Simulation summary

With DFT-PBE, we obtain for a (001)-oriented surface of anatase hafnia (I4₁/amd) (10.6 Å film) an average nearest-neighbor distance ⟨d_NN⟩ of 2.068 Å, a height difference between the highest and lowest nuclei in the film of 8.957 Å and a shortest interatomic contact of 2.061 Å. Calculations on a (100)-oriented surface of monoclinic ordered Hf₀.₆Ti₀.₄N (C2/m) (4.5 Å film) with DFT-PBE yield an average nearest-neighbor distance ⟨d_NN⟩ of 2.012 Å, a height difference between the highest and lowest nuclei in the film of 3.440 Å and a shortest interatomic contact of 1.945 Å. Calculations on a (100)-oriented surface of khatyrkite (Al₂Cu) (12.2 Å film) with DFT-PBE yield an average nearest-neighbor distance ⟨d_NN⟩ of 2.515 Å and a height difference between the highest and lowest nuclei in the film of 10.69 Å. With DFT-PBEsol, we obtain for a (0001)-oriented surface of rhombohedral antimony (14.7 Å film) an average nearest-neighbor distance ⟨d_NN⟩ of 2.914 Å, a height difference between the highest and lowest nuclei in the film of 12.64 Å and a shortest interatomic contact of 2.913 Å. Calculations on a sheet of WMoS2Se2 (Pm) (2 layers) with r2SCAN+D3(BJ) yield an average nearest-neighbor distance ⟨d_NN⟩ of 2.445 Å, a thickness excluding van der Waals radii of 9.612 Å and an average layer spacing d_avg of 6.389 Å. With DFT-PBE, we obtain for a (112̄0)-oriented surface of trigonal PtNiAl₃ (P3m1) (8.3 Å film) an average nearest-neighbor distance ⟨d_NN⟩ of 2.470 Å, a height difference between the highest and lowest nuclei in the film of 6.295 Å and a shortest interatomic contact of 2.409 Å. With DFT-r2SCAN, we obtain for the (11-20) surface of NaTaN2 (R-3m) (7.8 Å film) an average nearest-neighbor distance ⟨d_NN⟩ of 2.117 Å, a height difference between the highest and lowest nuclei in the film of 6.617 Å and a shortest interatomic contact of 1.942 Å. With DFT-PBEsol, we obtain for the (010) surface of C54 TiSi2 (Fddd) (8.2 Å film) an average nearest-neighbor distance ⟨d_NN⟩ of 2.498 Å, a height difference between the highest and lowest nuclei in the film of 7.093 Å and a shortest interatomic contact of 2.486 Å. With DFT-PBEsol, we obtain for a (010)-oriented surface of monoclinic ordered AlP₀.₇₅As₀.₂₅ (Cm) (7.8 Å film) an average nearest-neighbor distance ⟨d_NN⟩ of 2.349 Å, a height difference between the highest and lowest nuclei in the film of 6.533 Å and a shortest interatomic contact of 2.324 Å. Calculations on a film, in (110) orientation, of CuAl (about 10 Å thick, with Sn for the outermost Al) with DFT-PBE yield an average nearest-neighbor distance ⟨d_NN⟩ of 2.592 Å, a thickness excluding van der Waals radii of 9.104 Å and a distance from a substituent to the closest unsubstituted atom of the slab of 2.739 Å. With DFT-PBEsol, we obtain for the (001) surface of rock-salt TiN (Fm-3m) (16.8 Å film) an average nearest-neighbor distance ⟨d_NN⟩ of 2.072 Å, a height difference between the highest and lowest nuclei in the film of 14.84 Å and a shortest interatomic contact of 1.982 Å. With DFT-PBEsol, we obtain for a (010)-oriented surface of orthorhombic MoMn (Cmmm) (12.7 Å film) an average nearest-neighbor distance ⟨d_NN⟩ of 2.542 Å, a height difference between the highest and lowest nuclei in the film of 10.59 Å and a shortest interatomic contact of 2.518 Å. Calculations on a (112̄0)-oriented surface of rhombohedral ZnSnAsSb (R3m) (8.5 Å film) with DFT-PBEsol yield an average nearest-neighbor distance ⟨d_NN⟩ of 2.542 Å, a height difference between the highest and lowest nuclei in the film of 7.116 Å and a shortest interatomic contact of 2.406 Å. With PBE+D3(BJ), we obtain for a two-dimensional (2D) nanosheet of monoclinic ordered GaTe₀.₅Se₀.₅ (Cm) (2 layers) an average nearest-neighbor distance ⟨d_NN⟩ of 2.517 Å and a thickness excluding van der Waals radii of 9.091 Å. With DFT-PBEsol, we obtain for a (100)-oriented surface of tetragonal BaRh₂AsP (I4mm) (7.9 Å film) an average nearest-neighbor distance ⟨d_NN⟩ of 2.511 Å, a height difference between the highest and lowest nuclei in the film of 6.903 Å and a shortest interatomic contact of 2.249 Å. Calculations on a (001)-oriented surface of monoclinic RuNiGeSi (P2₁) (4.6 Å film) with DFT-PBEsol yield an average nearest-neighbor distance ⟨d_NN⟩ of 2.342 Å, a height difference between the highest and lowest nuclei in the film of 3.609 Å and a shortest interatomic contact of 2.310 Å. Calculations on a (010)-oriented surface of orthorhombic ordered NiGe₀.₅Si₀.₅ (Pmc2₁) (5.6 Å film) with DFT-PBEsol yield an average nearest-neighbor distance ⟨d_NN⟩ of 2.262 Å, a height difference between the highest and lowest nuclei in the film of 4.079 Å and a shortest interatomic contact of 2.225 Å. Calculations on a (101̄0)-oriented surface of rhombohedral ordered PbS₀.₇₅Se₀.₂₅ (R3̄m) (6.1 Å film) with DFT-PBEsol yield an average nearest-neighbor distance ⟨d_NN⟩ of 2.709 Å, a height difference between the highest and lowest nuclei in the film of 6.441 Å and a shortest interatomic contact of 2.558 Å. With DFT-PBE, we obtain for a (112̄0)-oriented surface of rhombohedral PbSnSeTe (R3m) (4.5 Å film) an average nearest-neighbor distance ⟨d_NN⟩ of 2.850 Å, a height difference between the highest and lowest nuclei in the film of 2.282 Å and a shortest interatomic contact of 2.767 Å. Calculations on a (112̄0)-oriented surface of rhombohedral CuAgBr₂ (R3m) (8.1 Å film) with DFT-PBEsol yield an average nearest-neighbor distance ⟨d_NN⟩ of 2.445 Å, a height difference between the highest and lowest nuclei in the film of 6.906 Å and a shortest interatomic contact of 2.387 Å. With DFT-PBEsol, we obtain for a (001)-oriented surface of α-tantalum (16.4 Å film) an average nearest-neighbor distance ⟨d_NN⟩ of 2.798 Å, a height difference between the highest and lowest nuclei in the film of 14.45 Å and a shortest interatomic contact of 2.737 Å. With DFT-PBE, we obtain for a (100)-oriented surface of epsilon-Ag₃Sn (9.8 Å film) an average nearest-neighbor distance ⟨d_NN⟩ of 2.963 Å, a height difference between the highest and lowest nuclei in the film of 7.404 Å and a shortest interatomic contact of 2.941 Å. With PBE+D3(BJ), we obtain for a two-dimensional (2D) nanosheet of rhombohedral Cd₂AsBr (R3m) (2 layers) an average nearest-neighbor distance ⟨d_NN⟩ of 2.647 Å, a thickness excluding van der Waals radii of 11.00 Å and an average layer spacing d_avg of 7.138 Å. With DFT-PBE, we obtain for a (100)-oriented surface of orthorhombic magnesium silicon nitride (Pna2₁) (5.3 Å film) an average nearest-neighbor distance ⟨d_NN⟩ of 1.751 Å, a height difference between the highest and lowest nuclei in the film of 3.548 Å and a shortest interatomic contact of 1.657 Å.